{"compound": "TiBr4 adsorbed on Ru(0001), with a full layer of H in fcc hollows", "system": "coverage 0.99 per nm², intact", "method": "rev-vdW-DF2", "remark": "not checked against measurements", "adsorption energy (negative if bound) [eV]": -0.48}
{"compound": "atomic Cl adsorbed on α-cristobalite SiO2(101) with 4.9 Si-H per nm²", "system": "adsorbate loading of 0.61 per nm²", "method": "HSE06-D3//r2SCAN+rVV10", "remark": "not checked against measurements; at best metastable, as a reacted form is lower in r2SCAN+rVV10", "adsorption energy (negative if bound) [eV]": -0.56, "E_ads (vs. ½ Cl2) [eV]": 0.75}
{"compound": "CoCp(CO)2 adsorbed on β-Si3N4(0001) with 6.0 NH2 and 6.0 NH per nm²", "system": "0.67 intact molecules per nm²", "method": "ωB97M-V//r2SCAN+rVV10", "remark": "not checked against measurements", "adsorption energy (negative if bound) [eV]": -0.57}
{"compound": "SiCl2 on the bare p(2×2)-reconstructed Si(100) surface with buckled dimers", "system": "0.85 intact molecules per nm²", "method": "rev-vdW-DF2//r2SCAN+rVV10", "remark": "the same calculation in r2SCAN+rVV10 missed its lab check; at best metastable, as a reacted form is lower in r2SCAN+rVV10", "adsorption energy (negative if bound) [eV]": -2.23}
{"compound": "AlMe2(OiPr) adsorbed on hydroxylated anatase TiO2(001), with 4.7 terminal OH per nm²", "system": "0.78 intact molecules per nm²", "method": "rev-vdW-DF2//r2SCAN+rVV10", "remark": "not checked against measurements; the real surface's reconstruction is left out; counts from the monomer, though the vapour can be largely dimers", "adsorption energy (negative if bound) [eV]": -1.98}
{"compound": "F2 adsorbed on 4H-SiC(0001), with one OH on each top Si atom", "system": "coverage 1.02 per nm², intact", "method": "rev-vdW-DF2//r2SCAN+rVV10", "remark": "not checked against measurements; an idealized termination; at best metastable, as a reacted form is lower in r2SCAN+rVV10", "adsorption energy (negative if bound) [eV]": -0.17}
{"compound": "MoF6 adsorbed on bare α-Al2O3(0001)", "system": "coverage 0.73 per nm², intact", "method": "RPA+rSE@PBEsol//r2SCAN+rVV10", "remark": "not checked against measurements; partly dissociated, with a bond stretched by over 18%; at best metastable, as a reacted form is lower in r2SCAN+rVV10; a bond of the surface opens", "adsorption energy (negative if bound) [eV]": -2.02}
{"compound": "Si(OEt)4 adsorbed on Ge(100)-(2×1), with one Cl on each dimer atom", "system": "coverage 0.78 per nm², intact", "method": "ωB97M-V//r2SCAN+rVV10", "remark": "not checked against measurements", "adsorption energy (negative if bound) [eV]": -0.63}
{"compound": "TiF4* on Si-terminated C54-TiSi2(111) precovered with 8.8 Si*/nm²", "system": "cell cross-section 1.36 nm^2", "method": "optB88-vdW//rev-vdW-DF2", "remark": "the same calculation in rev-vdW-DF2 missed its lab check on clean surfaces", "adsorption energy E_ads (negative = bound) [eV]": -0.36, "adsorption energy relative to that on the clean surface (positive = destabilized) [eV]": -0.05}
{"compound": "atomic H adsorbed on W(110), with half a layer of O in threefold hollows (2×1)", "system": "adsorbate loading of 0.88 per nm²", "method": "vdW-DF2", "remark": "not checked against measurements", "adsorption energy (negative if bound) [eV]": -2.64, "E_ads (vs. ½ H2) [eV]": -0.19}
{"compound": "SF6 adsorbed on amorphous HfO2 with 6.7 OH per nm²", "system": "coverage 0.84 per nm², intact", "method": "rev-vdW-DF2//r2SCAN+rVV10", "remark": "not checked against measurements; one small patch, and a learned potential made the glass", "adsorption energy (negative if bound) [eV]": -0.32}
{"compound": "ZrBr4/Cu(111), clean surface", "system": "1.14 intact molecules per nm²", "method": "r2SCAN+rVV10", "remark": "this method missed its lab check", "adsorption energy (negative if bound) [eV]": -1.98}
{"compound": "AlCl3 adsorbed on AlN(10-10) with one OH on each top Al and one H on each top N", "system": "1.08 intact molecules per nm²", "method": "HSE06-D3//r2SCAN+rVV10", "remark": "not checked against measurements; counts from the monomer, though the vapour can be largely dimers; the surface is metastable, as it has a lower form; a bond of the surface opens", "adsorption energy (negative if bound) [eV]": -2.40}
{"compound": "SiHMe3 adsorbed on amorphous InGaZnO4 with 6.9 OH per nm²", "system": "0.86 intact molecules per nm²", "method": "ωB97M-V//r2SCAN+rVV10", "remark": "not checked against measurements; one small patch, and a learned potential made the glass; the surface is metastable, as it has a lower form", "adsorption energy (negative if bound) [eV]": -0.61}
{"compound": "CF2 on TiN(111) with surface NH groups at full coverage in the next nitrogen lattice positions", "system": "1.08 intact molecules per nm²", "method": "RPA@PBEsol//r2SCAN+rVV10", "remark": "not checked against measurements; an idealized termination; at best metastable, as a reacted form is lower in r2SCAN+rVV10", "adsorption energy (negative if bound) [eV]": -1.03}
{"compound": "H2 adsorbed on Mo(110) precovered with 8.0 O per nm²", "system": "1.12 nm² cell", "method": "rev-vdW-DF2", "remark": "this method missed its lab check on clean surfaces", "adsorption energy E_ads (negative = bound) [eV]": -0.07}